Calculated properties

| Formula | Space group | Case | Theory | Remark | ²⁷Al isotropic hyperfine coupling constant [MHz] | b(²⁷Al) = (A∥ − A_iso)/2 [MHz] |
|---|---|---|---|---|---|---|
| corundum (Al2O3) | - | Bi on Al's site, charge -1, spin 1/2, about C3 symmetry, nucleus: Al with 6 O at 1.80 to 1.99 Å, 3.92 Å from the atom with the most spin, mean of 3 alike | DD-PBE0 on HSE06 geometries | the isotropic part lacks core polarization | 3.86 | 0.50 |
| wurtzite AlN | P63mc, hexagonal | O-B pair (O_N–B_Al), charge 0, spin 1/2, about Cs symmetry, nucleus: Al with 4 N at 1.89 to 1.92 Å, 3.11 Å from the atom with the most spin, mean of 2 alike | PBEsol on HSE06 geometries | the isotropic part lacks core polarization | 26.7 | 1.48 |